Simulation summary

PBEsol predicts that PdCoRuW in Pmmm, orthorhombic has an enthalpy of formation of 0.02 eV/atom. SevenNet-0 (machine-learned potential) gives TiV2Sb in P42/mmc an enthalpy of formation of -0.23 eV/atom. MACE-MPA-0 (machine-learned potential) predicts that RuTiCN in Pmm2, orthorhombic has an enthalpy of formation of -0.25 eV/atom. r2SCAN predicts that NbY₆Se₁₂ in R3̄, rhombohedral has an enthalpy of formation of -1.78 eV/atom. HSE06 predicts that SrCu2SiS3Se in P1 has an enthalpy of formation of -1.01 eV/atom. r2SCAN gives SrAgSb in P-6m2 an enthalpy of formation of -0.82 eV/atom. HSE06 gives MnGa2In6 in P-62m an enthalpy of formation of 0.06 eV/atom. r2SCAN predicts that LuAc₃O₄Se₂ in Cm, monoclinic has an enthalpy of formation of -3.29 eV/atom. LDA predicts that AlNiMo in Imma, orthorhombic (remark: doubtful: it includes the strain energy of another functional's geometry) has an enthalpy of formation of -0.38 eV/atom. SG4 gives AuSn₂I₇ in P1̄, triclinic an enthalpy of formation of -0.47 eV/atom. SevenNet-0 (machine-learned potential) gives NiCoBaP₂ in I4̄m2, tetragonal an enthalpy of formation of -0.85 eV/atom. MACE-MPA-0 (machine-learned potential) gives MgSr₂As₂ in Cmc2₁, orthorhombic an enthalpy of formation of -1.06 eV/atom.